First-principles data

LaNi5Cu7 in Imm2 | r2SCAN | ε′(633 nm): -4.1 | absorptive part ε_2 of the complex permittivity for 633 nm light: 20
C18H8B2N4S4 in P-1 | HSE06 | calculated energy gap: 1.60 eV
HgIn2Ga2Cl6 in P-1 | r2SCAN+rVV10 | formation energy: -1.03 eV per atom
C12H18MoN4O4 in Cc, monoclinic | HSE06 | calculated minimum direct band gap: 4.60 eV | calculated electronic band gap E_g with SOC included: 4.59 eV
CoNi7Cu4 in P-3m1, trigonal | r2SCAN | fractional change in magnetic moment per fractional change in volume: 1.22 | bulk modulus of elasticity: 198 GPa
RuRhGaSn in F-43m, cubic | r2SCAN | plasma frequency: 4.33 eV | rms band velocity at the Fermi level: 5.61 ×10⁵ m/s | ρλ: 18.5 ×10⁻¹⁶ Ω m²
Ba2Y2Bi2S in I4/mmm | r2SCAN+rVV10 | DOS at E_F: 0.82 per eV per atom
MgGeP in R-3m, rhombohedral | r2SCAN | closest Ge–P contact distance: 2.33 Å | closest Mg–P contact distance: 2.50 Å